When Pd4W [I4/m] is calculated with EAM (force field), the stiffness matrix element C44 is 58.95 GPa, the ν_VRH is 0.397, the longitudinal wave velocity of the polycrystalline aggregate is 3.979 km/s, the polycrystalline transverse sound velocity is 1.647 km/s and the elastic-constant Debye temperature TD is 222.3 K.

We ran PET-OMat-S (machine-learned potential) on HfTa4C5 [I4/m] and found that its stiffness matrix element C44 is 148.8 GPa, its ν_VRH is 0.242, its longitudinal wave velocity of the polycrystalline aggregate is 6.221 km/s, its polycrystalline transverse sound velocity is 3.630 km/s and its elastic-constant Debye temperature TD is 531.8 K.